Relaxed structures from a DFT study of interstitial Be at the As core of the 30° Shockley partial in BAs (F-43m)

They can include metastable forms and reference structures, such as a clean host or a free molecule. Learned potentials proposed many of the starting structures, and made any amorphous part.

The defect in the dipole's cell (As288B288Be, charge +2), relaxed in r2SCAN:
577
Lattice="18.0959 -16.6167 0.8433 17.1672 16.6167 -0.6945 0 0 13.5337" pbc="T T T"
As 10.553 7.97 -0.265
B 12.537 8.635 -0.167
B 24.26 8.634 -0.211
B 14.612 3.119 -0.056
As 14.548 5.184 -0.113
As 20.403 5.177 -0.092
B 16.501 5.872 -0.091
B 22.341 5.874 -0.137
As 16.473 7.943 -0.104
As 22.32 7.935 -0.146
B 18.428 8.627 -0.099
As 12.546 10.725 -0.147
As 18.429 10.697 -0.076
B 14.527 11.398 -0.085
B 20.381 11.381 -0.095
As 18.515 2.412 -0.019
B 20.449 3.11 -0.046
As 14.572 13.475 -0.017
As 20.403 13.453 -0.04
B 16.549 14.167 0.008
As 16.669 -0.356 0.089
B 12.803 0.297 0.082
B 18.596 0.341 0.068
B 22.654 -2.406 0.224
As 10.909 -0.406 0.155
B 10.941 -2.488 0.258
As 24.707 -5.847 0.379
B 9.052 -5.309 0.402
As 9.052 -3.291 0.399
As 26.687 -3.014 0.421
As 7.09 -5.941 0.499
B 26.68 -5.128 0.471
B 5.178 -2.477 0.608
As 5.226 -0.374 0.744
B 28.709 -2.374 0.774
B 3.344 0.351 0.828
As 34.774 -0.355 0.972
B 32.859 0.353 1.018
As 3.541 2.434 1.007
B 5.549 3.117 1.088
As 28.855 -0.295 1.155
As 5.58 5.195 1.159
B 29.115 3.183 1.296
As 29.139 5.232 1.324
B 7.564 5.869 1.347
B 25.254 5.91 1.444
B 9.561 8.662 1.396
As 9.623 2.326 1.546
As 27.182 2.521 1.487
As 11.596 5.207 1.545
As 23.324 5.192 1.542
As 13.526 7.958 1.544
As 25.241 7.957 1.452
As 21.438 2.42 1.647
B 11.615 3.092 1.568
B 23.362 3.126 1.583
As 17.479 5.176 1.612
B 13.568 5.88 1.558
B 19.425 5.866 1.6
As 19.401 7.933 1.589
B 15.493 8.635 1.584
B 21.347 8.619 1.558
As 15.498 10.71 1.609
As 21.343 10.681 1.577
B 17.462 11.394 1.626
B 21.534 0.349 1.729
As 15.588 2.409 1.668
B 17.529 3.107 1.66
As 17.499 13.468 1.688
B 19.458 14.161 1.679
B 17.749 -13.473 1.845
As 8.087 -0.576 1.755
As 13.757 -0.371 1.812
As 19.603 -0.349 1.762
As 25.398 -0.294 1.753
B 9.912 0.275 1.814
B 15.684 0.338 1.771
As 15.791 -14.173 1.855
As 17.795 -11.401 1.907
B 19.757 -10.71 1.924
As 19.775 -8.635 1.95
B 15.864 -7.946 1.946
As 15.85 -5.879 1.935
B 17.796 -5.185 1.923
As 17.754 -3.115 1.874
B 13.84 -2.442 1.889
B 19.697 -2.42 1.871
B 13.914 -10.7 1.959
As 13.919 -8.638 1.977
B 21.738 -7.946 1.992
As 21.734 -5.868 1.974
B 11.946 -5.218 1.992
B 23.697 -5.17 2.036
As 11.916 -3.152 1.954
As 23.666 -3.09 1.965
B 25.619 -2.357 2.021
As 25.687 -8.647 2.142
B 10.024 -7.985 2.079
As 10.016 -5.937 2.087
B 8.07 -2.58 2.083
As 27.678 -5.848 2.206
B 6.12 -5.259 2.215
B 27.168 0.569 2.174
As 6.128 -3.207 2.253
B 29.666 -5.191 2.377
B 6.346 0.315 2.416
As 29.707 -3.11 2.45
B 31.712 -2.44 2.527
As 2.383 -0.362 2.503
B 0.466 0.35 2.55
As 31.905 -0.354 2.695
B 30.028 0.349 2.776
As 6.543 2.384 2.773
As 30.081 2.452 2.928
B 28.169 5.92 3.037
B 8.556 3.044 3.116
B 26.209 3.285 3.14
As 8.568 5.146 3.067
As 26.208 5.288 3.133
As 10.553 7.965 3.123
B 10.534 5.867 3.175
B 22.347 5.872 3.246
As 22.324 7.934 3.237
B 12.531 8.642 3.221
B 24.268 8.623 3.173
As 12.545 10.729 3.241
As 12.629 2.398 3.324
As 24.327 2.457 3.279
B 14.58 3.107 3.327
B 20.454 3.108 3.336
As 14.537 5.179 3.28
As 20.407 5.176 3.291
B 16.492 5.87 3.293
As 16.471 7.941 3.281
B 18.426 8.627 3.284
As 18.431 10.698 3.307
B 14.523 11.402 3.304
B 20.385 11.384 3.287
As 20.417 13.456 3.34
B 18.617 0.343 3.446
B 24.362 0.367 3.392
As 18.52 2.413 3.364
As 14.566 13.478 3.374
B 16.541 14.168 3.398
As 18.7 -14.176 3.525
As 16.685 -0.353 3.47
As 22.477 -0.336 3.46
B 12.741 0.326 3.482
B 14.849 -13.465 3.574
B 20.677 -13.475 3.551
As 14.879 -11.397 3.629
As 20.727 -11.402 3.617
B 16.829 -10.706 3.61
As 16.84 -8.636 3.634
B 18.793 -7.945 3.637
As 18.782 -5.874 3.625
B 14.869 -5.193 3.627
B 20.736 -5.183 3.646
As 14.83 -3.125 3.583
As 20.694 -3.112 3.589
B 10.927 -2.469 3.646
B 16.763 -2.424 3.554
B 22.64 -2.406 3.611
As 10.813 -0.405 3.568
B 22.702 -10.717 3.683
As 11.005 -8.654 3.746
As 22.726 -8.634 3.701
B 12.944 -7.954 3.681
As 12.932 -5.893 3.673
B 24.699 -7.945 3.8
As 24.709 -5.849 3.762
B 9.028 -5.245 3.792
As 9.015 -3.179 3.793
As 26.703 -3.029 3.797
As 7.089 -5.937 3.884
B 26.687 -5.136 3.852
B 5.205 -2.481 3.99
B 27.23 0.564 3.998
B 28.737 -2.391 4.136
As 5.338 -0.394 4.103
B 3.412 0.342 4.183
As 34.75 -0.355 4.381
As 28.988 -0.318 4.416
B 32.829 0.352 4.432
As 3.554 2.429 4.383
B 5.55 3.11 4.459
As 5.59 5.192 4.536
B 29.135 3.192 4.646
As 27.214 2.513 4.718
As 29.145 5.236 4.697
B 7.571 5.864 4.706
B 9.56 8.67 4.779
As 9.619 2.352 4.895
As 11.561 5.17 4.888
As 23.321 5.194 4.934
B 13.529 5.869 4.944
B 25.252 5.913 4.857
As 13.52 7.947 4.925
As 25.24 7.959 4.855
B 21.345 8.617 4.941
As 25.526 -0.28 5.012
As 15.582 2.411 5.045
As 21.432 2.421 5.039
B 11.587 3.088 4.954
B 17.524 3.107 5.041
B 23.356 3.129 4.975
As 17.476 5.176 4.994
B 19.422 5.865 4.982
As 19.399 7.932 4.971
B 15.487 8.631 4.967
As 15.499 10.706 4.991
As 21.339 10.678 4.962
B 17.463 11.392 5.008
B 15.69 0.341 5.141
B 21.514 0.349 5.138
As 17.504 13.466 5.068
B 19.464 14.16 5.057
As 15.785 -14.173 5.246
B 17.745 -13.472 5.234
As 13.769 -0.362 5.172
As 19.591 -0.349 5.165
B 9.792 0.296 5.25
As 17.792 -11.401 5.292
B 13.918 -10.696 5.338
B 19.755 -10.707 5.309
As 19.775 -8.633 5.334
B 15.865 -7.944 5.33
As 15.85 -5.877 5.32
B 17.794 -5.184 5.308
As 11.919 -3.15 5.33
As 17.751 -3.115 5.26
As 23.679 -3.078 5.343
B 13.841 -2.435 5.265
B 19.693 -2.42 5.258
As 13.921 -8.636 5.361
B 21.739 -7.942 5.376
As 21.738 -5.863 5.357
B 11.948 -5.216 5.37
B 23.703 -5.162 5.417
B 25.645 -2.345 5.384
As 25.69 -8.653 5.523
B 10.024 -7.985 5.452
As 10.018 -5.938 5.451
B 8.042 -2.567 5.548
As 27.674 -5.846 5.595
B 6.114 -5.263 5.603
As 6.115 -3.215 5.651
B 29.658 -5.184 5.767
As 29.694 -3.099 5.846
B 31.693 -2.432 5.919
As 8.031 -0.564 5.912
As 2.414 -0.363 5.863
B 6.232 0.333 5.852
B 0.497 0.35 5.915
As 31.808 -0.341 6.11
B 29.858 0.383 6.199
As 6.522 2.396 6.162
As 30.032 2.464 6.318
As 8.568 5.145 6.44
B 28.175 5.907 6.418
B 8.554 3.04 6.476
B 26.27 3.115 6.511
As 26.243 5.198 6.509
B 10.544 5.863 6.532
As 10.553 7.959 6.499
B 22.34 5.874 6.63
As 22.32 7.935 6.621
B 12.529 8.641 6.599
B 24.26 8.635 6.556
As 12.547 10.725 6.62
B 24.513 0.38 6.739
As 12.633 2.401 6.688
As 18.51 2.413 6.748
As 24.35 2.439 6.654
B 14.579 3.109 6.711
B 20.445 3.11 6.721
As 14.532 5.18 6.654
As 20.401 5.177 6.675
B 16.488 5.869 6.676
As 16.469 7.94 6.663
B 18.424 8.625 6.668
As 18.427 10.696 6.691
B 14.526 11.401 6.682
B 20.38 11.381 6.672
As 20.402 13.452 6.727
As 22.559 -0.337 6.82
B 12.797 0.332 6.846
B 18.594 0.342 6.835
As 14.573 13.476 6.75
B 16.549 14.168 6.775
As 18.71 -14.176 6.904
B 20.682 -13.477 6.927
B 16.757 -2.424 6.939
As 10.905 -0.39 6.921
As 16.665 -0.353 6.856
B 14.826 -13.471 6.962
As 14.871 -11.4 7.014
As 20.73 -11.403 6.997
B 16.824 -10.709 6.994
As 16.839 -8.637 7.017
B 18.793 -7.945 7.021
As 18.784 -5.872 7.008
B 14.863 -5.191 7.011
B 20.739 -5.18 7.028
As 14.823 -3.121 6.966
As 20.701 -3.106 6.97
B 10.938 -2.475 7.025
B 22.654 -2.406 6.99
B 22.704 -10.72 7.059
As 10.999 -8.654 7.129
As 22.727 -8.636 7.082
B 12.941 -7.956 7.065
As 12.926 -5.893 7.057
As 24.707 -5.847 7.145
B 24.699 -7.944 7.178
B 9.052 -5.306 7.169
B 26.68 -5.126 7.237
As 9.053 -3.287 7.165
As 26.687 -3.014 7.188
As 7.09 -5.94 7.266
B 5.176 -2.477 7.375
B 28.709 -2.373 7.541
As 5.223 -0.374 7.508
B 3.342 0.352 7.595
As 34.775 -0.355 7.739
B 32.859 0.353 7.785
As 3.54 2.435 7.773
B 5.542 3.117 7.843
As 28.855 -0.294 7.922
As 5.585 5.195 7.92
B 29.115 3.183 8.063
As 29.139 5.232 8.09
B 7.567 5.867 8.073
B 25.254 5.91 8.211
As 25.241 7.957 8.218
B 9.56 8.67 8.151
As 9.644 2.362 8.254
As 27.182 2.521 8.254
B 11.598 3.099 8.33
B 23.362 3.126 8.35
As 11.567 5.176 8.251
As 23.324 5.192 8.308
B 13.532 5.873 8.323
As 13.521 7.951 8.305
B 15.487 8.633 8.35
B 21.346 8.619 8.325
As 21.343 10.681 8.343
As 15.577 2.411 8.428
As 21.437 2.42 8.413
B 17.521 3.106 8.429
As 17.475 5.176 8.376
B 19.422 5.866 8.367
As 19.4 7.932 8.355
As 15.497 10.709 8.375
B 17.461 11.394 8.393
B 19.458 14.161 8.445
As 8.09 -0.569 8.515
As 19.602 -0.349 8.528
As 25.398 -0.294 8.52
B 15.679 0.341 8.539
B 21.533 0.349 8.496
As 17.499 13.468 8.455
As 15.792 -14.173 8.622
B 17.75 -13.473 8.612
As 17.753 -3.114 8.641
B 19.696 -2.42 8.637
As 13.75 -0.362 8.571
B 9.899 0.311 8.577
As 17.794 -11.402 8.674
B 13.914 -10.7 8.725
B 19.756 -10.71 8.69
As 13.919 -8.638 8.744
As 19.775 -8.635 8.716
B 15.864 -7.945 8.713
As 15.85 -5.878 8.701
As 21.734 -5.867 8.74
B 17.795 -5.184 8.69
As 11.915 -3.148 8.717
As 23.666 -3.09 8.732
B 13.837 -2.434 8.656
B 10.024 -7.984 8.846
B 21.738 -7.945 8.757
B 11.945 -5.215 8.759
B 23.696 -5.169 8.801
B 8.069 -2.574 8.847
B 25.619 -2.357 8.788
As 25.689 -8.651 8.901
As 10.016 -5.936 8.853
B 27.168 0.569 8.941
As 27.677 -5.847 8.973
B 6.119 -5.258 8.981
As 6.129 -3.206 9.018
B 29.665 -5.19 9.142
As 29.707 -3.109 9.217
B 6.346 0.314 9.176
B 31.712 -2.439 9.293
As 2.383 -0.362 9.269
B 0.466 0.35 9.318
As 31.906 -0.354 9.463
B 30.028 0.349 9.543
As 6.54 2.384 9.526
As 30.081 2.452 9.695
B 8.549 3.05 9.819
As 8.565 5.149 9.806
B 28.169 5.92 9.803
B 26.209 3.285 9.906
As 26.208 5.288 9.9
B 10.532 5.87 9.885
As 10.553 7.967 9.877
B 24.268 8.623 9.939
As 24.327 2.457 10.046
As 14.537 5.179 10.03
B 22.347 5.872 10.012
As 16.47 7.941 10.044
As 22.324 7.934 10.003
B 12.531 8.643 9.981
As 12.545 10.729 10.006
As 12.626 2.397 10.064
As 18.52 2.413 10.129
B 14.578 3.108 10.102
B 20.455 3.108 10.103
As 20.407 5.176 10.057
B 16.492 5.87 10.059
B 18.426 8.627 10.05
As 18.431 10.698 10.073
B 14.523 11.402 10.07
B 20.386 11.384 10.054
As 14.566 13.478 10.141
As 20.417 13.457 10.107
As 16.685 -0.353 10.234
As 22.477 -0.336 10.226
B 18.617 0.343 10.213
B 24.362 0.368 10.158
B 16.541 14.168 10.164
As 18.7 -14.176 10.293
B 14.849 -13.465 10.342
B 20.676 -13.475 10.315
As 14.83 -3.125 10.347
B 16.763 -2.424 10.321
As 10.81 -0.404 10.319
B 12.739 0.327 10.255
As 14.879 -11.397 10.396
As 20.726 -11.402 10.383
B 16.829 -10.706 10.376
B 22.7 -10.717 10.439
As 16.84 -8.636 10.4
B 12.944 -7.954 10.448
B 18.793 -7.945 10.404
As 12.932 -5.894 10.438
As 18.782 -5.874 10.391
B 14.869 -5.193 10.394
B 20.736 -5.183 10.412
As 20.694 -3.112 10.355
B 10.926 -2.468 10.412
B 22.64 -2.406 10.377
As 11.005 -8.654 10.512
As 22.725 -8.634 10.465
As 24.709 -5.848 10.527
B 24.698 -7.944 10.556
As 7.089 -5.937 10.65
B 9.028 -5.244 10.558
B 26.686 -5.136 10.617
As 9.014 -3.179 10.556
As 26.702 -3.029 10.566
B 5.207 -2.481 10.755
B 27.23 0.564 10.765
B 28.737 -2.391 10.903
As 5.34 -0.393 10.864
B 3.413 0.341 10.95
As 34.75 -0.355 11.148
As 28.988 -0.318 11.183
B 32.829 0.351 11.199
As 3.553 2.427 11.15
B 5.554 3.111 11.214
As 5.582 5.192 11.296
B 29.134 3.191 11.413
B 7.56 5.872 11.432
As 27.214 2.513 11.484
As 29.145 5.236 11.464
B 9.56 8.663 11.536
As 9.589 2.311 11.609
As 11.587 5.212 11.595
B 25.252 5.913 11.623
As 25.24 7.959 11.621
B 11.595 3.08 11.716
B 23.356 3.129 11.741
As 23.321 5.194 11.7
B 13.564 5.876 11.711
B 19.425 5.866 11.748
As 19.4 7.932 11.737
As 13.524 7.955 11.687
B 15.493 8.632 11.733
B 21.346 8.617 11.707
As 21.34 10.678 11.728
As 25.525 -0.279 11.78
As 15.592 2.409 11.805
As 21.433 2.421 11.805
B 17.532 3.107 11.808
As 17.48 5.176 11.758
As 15.5 10.707 11.757
B 17.465 11.392 11.775
As 17.504 13.466 11.834
B 19.465 14.16 11.823
As 13.774 -0.371 11.932
As 19.591 -0.35 11.931
B 15.694 0.339 11.909
B 21.514 0.349 11.905
As 15.784 -14.173 12.013
B 17.745 -13.472 12.002
As 17.752 -3.115 12.026
B 13.843 -2.442 12.032
B 19.694 -2.421 12.024
B 9.8 0.267 12.023
As 17.792 -11.401 12.059
B 13.917 -10.697 12.105
B 19.755 -10.708 12.076
As 13.921 -8.637 12.127
As 19.775 -8.633 12.1
B 15.865 -7.945 12.097
B 21.739 -7.943 12.141
As 15.85 -5.878 12.086
As 21.738 -5.863 12.123
B 11.948 -5.219 12.136
B 17.795 -5.185 12.075
As 11.92 -3.153 12.093
As 23.679 -3.078 12.11
B 10.024 -7.986 12.218
As 10.018 -5.939 12.217
B 23.703 -5.163 12.183
B 25.645 -2.344 12.152
As 25.686 -8.646 12.284
B 8.043 -2.573 12.313
As 27.675 -5.846 12.362
B 6.115 -5.264 12.369
As 6.115 -3.216 12.417
B 29.659 -5.185 12.532
As 29.694 -3.099 12.613
As 2.415 -0.363 12.63
B 6.235 0.33 12.616
B 31.693 -2.433 12.685
As 8.03 -0.572 12.683
B 0.498 0.35 12.683
As 31.807 -0.341 12.877
As 6.508 2.394 12.928
B 29.858 0.383 12.965
As 30.032 2.464 13.085
B 8.557 3.032 13.242
As 8.512 5.176 13.205
B 28.175 5.907 13.185
B 26.27 3.115 13.278
Be 10.575 3.796 13.324
As 26.243 5.197 13.276
B 10.552 5.859 13.296
As 24.35 2.439 13.421
B 24.513 0.38 13.506
As 12.684 2.369 13.465
As 22.559 -0.337 13.587
As 18.71 -14.176 13.671
B 14.826 -13.471 13.729
B 20.684 -13.477 13.695
As 14.825 -3.126 13.733
As 20.701 -3.107 13.737
B 16.758 -2.426 13.705
As 14.871 -11.4 13.781
As 20.73 -11.403 13.764
B 16.824 -10.709 13.761
B 22.705 -10.72 13.826
As 16.839 -8.637 13.784
As 22.726 -8.635 13.849
B 12.941 -7.957 13.832
B 18.793 -7.945 13.788
As 12.926 -5.895 13.823
As 18.784 -5.872 13.774
B 14.865 -5.194 13.778
B 20.739 -5.18 13.795
As 10.999 -8.654 13.896
B 24.699 -7.946 13.945
